{"formula": "CdHg2Zn2Se5", "sg": "R3m, No. 160", "case": "(11-20) surface plane, 8.4 Å slab", "xc": "hybrid DFT (HSE06)", "ionization energy [eV]": 6.10}
{"formula": "Ta2Nb3CN4", "sg": "P-6m2, No. 187", "case": "B on the N site (BN) (next to 3 Nb and 3 Ta), substituted fraction x = 1/16", "xc": "DFT (r2SCAN)", "substitution energy [eV]": 3.59}
{"formula": "CaIr2In2", "sg": "Fmmm, No. 69", "xc": "DFT (r2SCAN)", "volume [Å³/atom]": 21.7}
{"formula": "Hf5CuSb3", "sg": "P63/mcm, No. 193", "case": "neutral Hf-on-Cu antisite defect (HfCu), 36-atom host supercell, chemical potentials taken from the elemental phases", "xc": "hybrid DFT (HSE06)", "remark": "doubtful: it includes the strain energy of another functional's geometry", "formation energy [eV]": 3.17}
{"formula": "Zn2GaNO2", "sg": "Cmc21, No. 36", "case": "Pb on the Ga site (PbGa), substituted fraction x = 1/6", "xc": "HLE17", "largest spin moment on one atom [μB]": 0.211}
{"formula": "Ba2SrHf2O7", "sg": "I4/mmm, No. 139", "case": "neutral Sr-on-Hf antisite defect (SrHf), calculated in a cell of 24 atoms", "xc": "r2SCAN+D3(BJ)-ATM", "computed widest gap near the Fermi level [eV]": 3.425, "computed gap between filled and empty levels [eV]": 0.000}
{"formula": "CdHg2SeTe2", "sg": "Imm2, No. 44", "case": "(100) surface plane, 4.5 Å slab", "xc": "DFT (PBEsol)", "electron affinity [eV]": 4.04}
{"formula": "MoAl5", "sg": "P6322, No. 182", "case": "Mn on the Mo site (MnMo), 25% Mn-doped", "xc": "DFT (PBEsol)", "density of states within about 0.4 eV of the Fermi level [states/eV per atom]": 0.234}
{"formula": "Ba2AlNbO6", "sg": "P4/mmm", "case": "neutral Ba vacancy, 30-atom cell", "xc": "DFT (r2SCAN)", "mean outward shift of the defect site's first shell of neighbours [Å]": 0.027, "largest shift of a host atom [Å]": 0.114}
{"formula": "ordered Ba2.5Sr0.5Mg2", "sg": "P4/mmm, No. 123", "case": "Li on the Mg site (LiMg) (site 1 of 2), substituted fraction x = 1/16", "xc": "r2SCAN+SOC", "remark": "doubtful: it includes the strain energy of another functional's geometry", "substitution energy [eV]": 0.13}
{"formula": "Ca4IrO6", "sg": "R-3c, No. 167", "case": "Nb on the Ir site (NbIr), substituted fraction x = 1/4", "xc": "DFT (PBEsol)", "substitution energy [eV]": -6.29}
{"formula": "RbZnInAs2", "sg": "C2/m", "case": "Cd substituting for Zn, 1 in 6", "xc": "DD-r2SCANH", "computed widest gap near the Fermi level [eV]": 1.260, "computed gap between filled and empty levels [eV]": 1.260}
{"formula": "Co3Pd2", "sg": "P-6m2", "case": "Ir substituting for Co (site 2 of 4), 16.7% Ir", "xc": "DFT (PBEsol)", "density of states within about 0.4 eV of the Fermi level [states/eV per atom]": 1.194, "spin polarisation near the Fermi level [%]": -33.34, "net spin moment of the cell [μB]": 9.283, "largest spin moment on one atom [μB]": 1.843}
{"formula": "MgTi", "sg": "P4/nmm, No. 129", "xc": "EAM (force field)", "remark": "doubtful: it relaxed to a cell whose proportions differ from the given one's by over 8%", "volume [Å³/atom]": 20.1}
{"formula": "AgCrO3F", "sg": "C2/m, No. 12", "case": "2D sheet, 1-layer", "xc": "HSE06+D3", "computed band gap [eV]": 3.31}
{"formula": "HfPt2S6", "sg": "R-3, No. 148", "case": "2D sheet, 1-layer", "xc": "HSE06+D3", "computed band gap [eV]": 2.47}
{"formula": "CaRhBi", "sg": "Pnma, No. 62", "xc": "hybrid DFT (HSE06)", "remark": "doubtful: it includes the strain energy of another functional's geometry", "formation energy [eV/atom]": -0.71}
{"formula": "Ca2Fe2Ge2N", "sg": "C2/m, No. 12", "case": "(010) surface plane, 7.9 Å slab", "xc": "DFT (r2SCAN)", "work function [eV]": 3.81}
{"formula": "SnS2", "sg": "R-3m, No. 166", "case": "B on the Sn site (BSn) (site 1 of 2), substituted fraction x = 1/12", "xc": "HSEsol", "computed widest gap near the Fermi level [eV]": 1.236, "computed gap between filled and empty levels [eV]": 1.236, "net spin moment of the cell [μB]": 1, "largest spin moment on one atom [μB]": 0.396, "expt.": "SnS2 (P-3m1): band gap 2.22 eV (single crystal, n-type, grown by chlorine vapor transport)"}
{"formula": "Ta4Au", "sg": "Fmmm, No. 69", "xc": "EAM (force field)", "remark": "doubtful: it relaxed to a cell whose proportions differ from the given one's by over 8%", "volume [Å³/atom]": 18.2}
{"formula": "ZrTiAg", "sg": "I4mm, No. 107", "case": "(100) surface plane, 9.3 Å slab", "xc": "r2SCAN+SOC", "surface energy [J/m2]": 1.90}
{"formula": "Sc2RuCo", "sg": "Fm-3m, No. 225", "case": "Al on the Co site (AlCo), substituted fraction x = 1/8", "xc": "DFT (r2SCAN)", "lattice constant a [Å]": 6.331, "mean distance from the doped site to its 8 nearest neighbours [Å]": 2.829, "change in volume per atom [%]": 1.576}
{"formula": "Pd8AuSn6", "sg": "R-3, No. 148", "xc": "BEEF-vdW", "density of states within about 0.4 eV of the Fermi level [states/eV per atom]": 0.383}
{"formula": "MgZn2V2O8", "sg": "C2/m, No. 12", "xc": "DFT (PBEsol)", "longitudinal speed of sound in a polycrystal [km/s]": 6.668, "transverse speed of sound in a polycrystal [km/s]": 3.468, "elastic Debye temperature [K]": 519.9}